We ran rev-vdW-DF2//r2SCAN+rVV10 on the reaction HfCl4 → HfCl3* + Cl* at a full inhibitor layer of butylphosphonic acid (bound by BuPO3H2 → PC4H10O3* + ½ H2; 5.7 per nm²), less one molecule per cell, on clean (0001) surface of ruthenium (1.57 nm² of surface per supercell) (remark: not checked against measurements; the inhibitors move aside, over an unknown barrier; the reference layer relaxed to a lower form) and found that its reaction energy (from the separated reactants to the adsorbed products) is -1.15 eV.
We ran r2SCAN+rVV10 on the reaction SnCl2(g) → SnCl2* (addition to dangling bonds; the Sn atom bridges the two sites) at the two atoms of one dimer (bare Ge and bare Ge) on (2×1)-reconstructed Si(001) slab with the remaining surface sites capped by H atoms (simulation box cross-sectional area: 2.36 nm2) (remark: not checked against measurements) and found that its reaction energy (from the separated reactants to the product) is -1.34 eV.